HfMnFe$_6$Al$_4$ in No. 12 was studied in PBEsol (remark: doubtful), where its DOS within ~0.4 eV of E$_F$ equals 1.193 states/eV per atom and its maximum spin magnetic moment on a single atom equals 2.168 μ_B.